[HSE06] KUF6 (R-3) (remark: doubtful): bulk modulus = 10 GPa
[PBEsol] Ag1 Pt1 Sn6 (R-3): bulk modulus = 65 GPa
[SevenNet-0 (machine-learned potential)] Au1 Pd4 Tb1 (F-43m): bulk modulus = 132 GPa
[MACE-MPA-0 (machine-learned potential)] NbTiPt6 (P4/mmm): bulk modulus = 247 GPa
[SevenNet-l3i5 (machine-learned potential)] In1 Pd2 Zr1 (Fm-3m): bulk modulus = 144 GPa
[r2SCAN] Ba1 O8 Se2 Tl2 (R-3m): bulk modulus = 39 GPa
[PET-OMat-S (machine-learned potential)] Ge3 Ni1 Rh2 (P-3m1): bulk modulus = 131 GPa
[SevenNet-l3i5 (machine-learned potential)] Cr3 Mo5 (Im-3m): bulk modulus = 230 GPa